Computed values

Compound, Symmetry, Case, Theory, Strain energy per atom [meV/atom], Axial stress under uniaxial loading (tensile positive) [GPa]
digallium pentatelluride, "I4/m, no. 87", "+2.4% [001] uniaxial strain, lateral dimensions fixed", DFT (PBEsol), 3.405, 1.480